Simulation summary

| Compound | Space group | Theory | Shear modulus [GPa] | Young's modulus [GPa] |
|---|---|---|---|---|
| ZnHg₂ | #139 | r²SCAN | 9.5 | 26.7 |